Simulation summary

CsInGa2Cl8 in #147; r2SCAN + SOC; r2SCAN gap with SOC 3.87 eV
Cu2HgSiSe2S2 in #42; r2SCAN + SOC; r2SCAN gap with SOC 0.53 eV
Na3Ca3ReO8 in #166; r2SCAN + SOC; r2SCAN gap with SOC 1.69 eV
Na2Nb3F9 in C2/m; r2SCAN + SOC; r2SCAN gap with SOC 1.63 eV
C12H16O2 in #14; r2SCAN + SOC; r2SCAN gap with SOC 3.77 eV
CaZn2F6 in #162; r2SCAN + SOC; r2SCAN gap with SOC 5.48 eV
Cs3Rb3Zn2O5 in #8; r2SCAN + SOC; r2SCAN gap with SOC 2.05 eV
TiGeO3 in #87; r2SCAN + SOC; r2SCAN gap with SOC 1.87 eV